First-principles data

| Compound | Symmetry | Functional | Formation energy [eV per atom] |
|---|---|---|---|
| Ga₂InAl₃Te₄S₄ | Pm, no. 6 | PET-OMat-S (machine-learned potential) | -0.5 |